O vacancy in the vicinity of the a-SiO2/a-La2O3 interface, 4.0 Å from interface 2 in a-La2O3, coordinated by 4 La by TASK (remark: one site in one model; the glass itself may hold the carrier; not converged with the cell's size; the same calculation in HSE06 missed its lab check) => transition level above valence band of amorphous La2O3 (-1/-2) 4.30 eV